DFT results

Q: What does ωB97X-D3(BJ) give for the gas-phase ligand exchange Al(CH3CH(CH3)O)(CH3)2 + AlH3 → AlH(CH3CH(CH3)O)(CH3) + AlH2(CH3)?
A: The entropy of reaction at 298 K and 1 bar is 9.7 J/(mol K) and the reaction zero-point energy change ΔE_ZPE is 1.7 kJ/mol.

Q: What does r2SCAN+rVV10//rev-vdW-DF2 give for Rh(PF3)4(ads) → Rh(PF3)3(ads) + PF3(ads) on RhSi(011) with Si termination, MnP structure type, axes b < a < c (remark: this method puts whole depositions too far uphill)?
A: The reaction energy with each species adsorbed separately is -1.82 eV.

Task: estimate the DD-PBE0 on HSE06 geometries result for the complex formed by a N-on-O substitution and a N-on-O substitution in bixbyite In2O3 (charge +1, spin 1/2, about C2 symmetry, nucleus: In with 5 O at 2.11 to 2.24 Å and 1 N at 2.30 Å, 2.3 Å from the atom with the most spin, mean of 2 alike) (remark: rough, as it's sensitive to the k-mesh; the isotropic part lacks core polarization).
Answer: isotropic part of the ¹¹⁵In hyperfine interaction -39.6 MHz and anisotropic ¹¹⁵In hyperfine interaction constant b (A∥ = a + 2b) 4.69 MHz

Task: estimate the PBEsol on rescaled r2SCAN geometries result for a free-standing 0.62 nm diameter [001] nanowire of PtSi [Pnma] (12 atoms per repeat, as Pt6Si6) (remark: this method missed its lab check on elements' work functions; partly reconstructed from the ideal cut; counted from a Fermi level inside its gap).
Answer: Φ 4.79 eV

Q: What does B2GP-PLYP-D3(BJ)//ωB97X-D3(BJ) give for the gas-phase DEA reaction GaF3 + e⁻ → GaF2 + F⁻ (remark: not checked against measurements)?
A: The thermochemical threshold at 0 K is 1.78 eV.

Q: What does transition-state theory on HSE06-D3(BJ)//r2SCAN+rVV10 give for the reaction AsH3 → AsH2* + H* (opening one of the surface's Si-Si bonds) on Si(100)-(2×1) with two H per dimer, one on each dimer atom (1.18 nm² cell, gas at 10 Pa) (remark: r2SCAN+rVV10 missed its lab check on sticking probabilities)?
A: The log10(r_net / s⁻¹) per site at 150 °C, competing reactions neglected is -15.7, the log10(r_net / s⁻¹) per site at 250 °C, competing reactions neglected is -12.4, the log10(r_net / s⁻¹) per site at 350 °C, competing reactions neglected is -10.2 and the log10(r_net / s⁻¹) per site at 450 °C, competing reactions neglected is -8.6.

Task: estimate the r2SCAN meta-GGA result for a Rh substitutional in Ag [Fm-3m] (remark: the same calculation in PBEsol missed its lab check).
Answer: one third of the trace of the isotropic elastic dipole tensor, Tr(P)/3 (positive if the defect expands the lattice) -3.0 eV

Q: What does r2SCAN-D4//ωB97X-D3(BJ) give for gaseous Hf(SiMe3)Cl3 (name: trichloro(trimethylsilyl)hafnium) (remark: not checked against measurements)?
A: The IE_v is 8.34 eV, the adiabatic ionisation energy is 7.70 eV, the vertical electron affinity (VEA) is 0.72 eV, the adiabatic electron affinity is 1.11 eV and the vertical detachment energy (VDE) of the anion is 1.83 eV.

Task: estimate the r2SCAN ΔSCF on r2SCAN+rVV10 geometries result for an N atom (in C6H18N3Sn; bonded to 2 C and Sn, and to Ti of the surface; one of 2 alike) of reacted Sn(NMe2)4 (split into C6H18N3Sn (on Ti) and C2H6N (on Ti)) on bare TiN(100) (coverage 0.86 per nm²) (remark: not checked against measurements; other products may be lower).
Answer: initial-state ΔBE of N 1s (reference: N bonded to 2 C and Sn in Sn(NMe2)4 vapor, work function of the adsorbate-free surface added) 0.07 eV

Q: What does r2SCAN+rVV10 give for wz-Al0.75Sc0.25N:Zn,Si with 2.08% Zn and 2.08% Si as percentages of all cation sites (stress-free, one quasi-random Al34Sc12SiZnN48 cell, lowest unconstrained path found for polarization reversal in 48 formula units)?
A: The volume per cation site (TS) is 22.75 Å^3, the c/a ratio at the saddle point is 1.552 and the calculated bandgap energy (at the transition state) is 3.2 eV.

Q: What does r2SCAN+rVV10 give for monoclinic (P21/c) ZrO2 with Sn on 12.5% of the cation sites (stress-free, one quasi-random Zr28Sn4O64 cell)?
A: The mean q_B(Sn) is 2.60 e, the mean q_B(Zr) is 2.69 e and the mean q_B(O) is -1.34 e.

Task: estimate the r2SCAN+rVV10 result for the band of the twist of NH2 bonded to two Si (one mode per cell) at the reacting site after the step N-MoCl4* + NH3 → N-MoCl3(NH2)* + HCl (earlier: MoCl5 binds at N-H and loses Cl as HCl; one surface proton had also moved) on β-Si3N4(0001) with 6.0 NH2 and 6.0 NH per nm² (1.5 nm² cell) (remark: the product may have lower forms).
Answer: share of the assigned vibration in the band 78 %

Q: What does LAK on r2SCAN geometries give for a Zn atom (bonded to 4 O; to 5 O without the defect; 2.39 Å from the defect) at an O vacancy (charge 0; the missing O was bonded to 1 In and 2 Zn; nearest metals In at 1.2 Å, Zn at 2.3 Å, Zn at 2.4 Å, In at 3.0 Å and Zn at 3.1 Å) in amorphous In-Ga-Zn oxide (In:Ga:Zn = 2:1:3) (remark: such values missed their lab check; a learned potential made the glass; includes a lasting rearrangement of the glass)?
A: The ⁶⁷Zn quadrupolar coupling constant C_Q is 50.4 MHz.

Task: estimate the r2SCAN meta-GGA result for a Si DB backed by three N atoms near the interface of Si3N4 with the polar faces of Al0.25Ga0.75N (5.1 Å into the amorphous Si3N4 from interface 2, the N face, (000-1), of Al0.25Ga0.75N against Si3N4, total charge 0, reaction: Si• + HF → Si-F + H) (remark: one path at one site in one model; the start was held apart, and is no minimum; a higher saddle may be missing; more than one step, with one saddle converged; the path dips below its start; only H's modes are counted; not checked against measurements).
Answer: ZPE correction to E_a,fwd with ordinary hydrogen (protium) -0.187 eV, forward-barrier shift from zero-point motion with deuterium -0.132 eV, zero-point energy correction to the reverse barrier for hydrogen 0.005 eV, zero-point energy correction to the reverse barrier for deuterium 0.004 eV, zero-point energy contribution to ΔE of reaction, with hydrogen -0.193 eV and zero-point energy correction to the reaction energy, with deuterium -0.136 eV

Task: estimate the r2SCAN+rVV10 result for a parallel-oriented WSe2 bilayer during a lateral shift of its top layer from AbA BcB to AbA CaC stacking (sites lettered from the bottom, anions in capitals) (remark: this method missed its lab check).
Answer: shear soliton width (Frenkel-Kontorova model) 4.45 nm

Task: estimate the LAK on r2SCAN geometries result for an In atom (bonded to 4 O; 3.24 Å from the defect) at interstitial H (charge +1; as a hydroxyl; nearest metals Zn at 2.5 Å, In at 2.6 Å, Zn at 2.6 Å, In at 2.8 Å and In at 3.0 Å) in low-density amorphous InGaZnO4 (4.75 g/cm³) (remark: such values missed their lab check, which had only other elements; a learned potential made the glass).
Answer: ¹¹⁵In NMR quadrupolar coupling parameter C_Q 327 MHz

Q: What does r2SCAN meta-GGA give for an O atom (bonded to 2 In and 1 Ga; 2.99 Å from the defect) at interstitial H (charge +1; as a hydroxyl; nearest metals In at 2.7 Å, Ga at 2.9 Å, In at 2.9 Å, Ga at 3.2 Å and Ga at 3.3 Å) in amorphous mixed oxide of indium, gallium and zinc in the atomic proportions 1:2:1 (remark: such values missed their lab check; a learned potential made the glass; includes a lasting rearrangement of the glass)?
A: The ¹⁷O NMR quadrupolar coupling parameter C_Q is 5.46 MHz and the η (EFG) is 0.47.

Q: What does optB88-vdW//rev-vdW-DF2 give for an adlayer of TiCp on Al-terminated Al3Ti(110) (1.87 nm² cell) (remark: not checked against measurements; the program warned about an electronic state)?
A: The ΔE_f per adsorbate at 1.6 nm^-2 vs. Ti(s), CH4(g), H2(g), mean is 3.87 eV, the ΔE_f per adsorbate at 3.7 nm^-2 vs. Ti(s), CH4(g), H2(g), mean is 4.08 eV and the ΔE_f per adsorbate at 4.3 nm^-2 vs. Ti(s), CH4(g), H2(g), mean is 4.28 eV.

Q: What does LAK on r2SCAN geometries give for 4H-SiC (P63mc) with Sn on 6.25% of the C sites (3.0×10²¹ cm⁻³) (periodic array of neutral dopants, site beside 4 Si (hexagonal), at the undoped r2SCAN lattice, site symmetry 3m, no spin-orbit coupling) (remark: not checked against measurements)?
A: The calculated forbidden energy gap of the dopant-free host is 3.008 eV.

Task: estimate the r2SCAN+rVV10 result for P21/c-phase Hf0.5Zr0.5O2 with 3.12% of cation sites Al, 3.12% of cation sites Sc and 1.56% of O sites vacant to compensate charge (stress-free, one quasi-random Hf15Zr15AlScO63 cell).
Answer: effective coordination number around Al 4.9, mean Al bond length 1.908 Å, effective coordination number around Hf 6.7, mean Hf bond length 2.124 Å, effective coordination number around Zr 6.6 and mean Zr bond length 2.135 Å

Task: estimate the ωB97M-V//ωB97X-D3(BJ) result for the gas-phase dissociation Ir(Me-amd)(C2H4) → Ir(Me-amd) + C2H4 (Me-amd: N,N'-dimethylacetamidinato) (remark: not checked against measurements).
Answer: BDE at 0 K 2.57 eV

Q: What does r2SCAN meta-GGA give for an O atom (bonded to 3 Ga; 2.99 Å from the defect) at interstitial H (charge +1; as a hydroxyl; nearest metals Ga at 2.4 Å, Ga at 2.5 Å, Ga at 2.7 Å, Ga at 3.1 Å and Ga at 3.3 Å) in amorphous Ga2O3 (remark: not checked against measurements; a learned potential made the glass; includes a lasting rearrangement of the glass; without the cell's charged background, about 0.2 eV higher per unit of positive charge; with the core hole its sign may differ)?
A: The O 1s binding energy shift in the initial-state approximation, relative to the O mean in the pristine film is 0.10 eV and the initial-state oxygen 1s core-electron binding energy minus that of the same atom without the defect is -0.01 eV.

Task: estimate the rev-vdW-DF2 result for an ordered monolayer of the thiol C2H6S (R-SH → RS* + ½ H2, R = ethyl) on (110) face of bare molybdenum (3.58 molecules per nm², 1 per cell) (remark: this kind of calculation missed its lab check; such changes were mostly too negative).
Answer: work function change upon coating -1.70 eV

Q: What does DFT-LDA give for wz-AlN with a cation-site Gd concentration of 16.7% ((0001) film at 0% biaxial strain, one quasi-random Al40Gd8N48 cell, single domain) (remark: not checked against measurements)?
A: The 33 component of the piezoelectric stress tensor e is 1.77 C/m2, the 31 component of the piezoelectric stress tensor e is -0.76 C/m2, the 15 component of the piezoelectric stress tensor e is -0.45 C/m2 and the e31,f piezoelectric coefficient of a substrate-clamped film is -1.49 C/m2.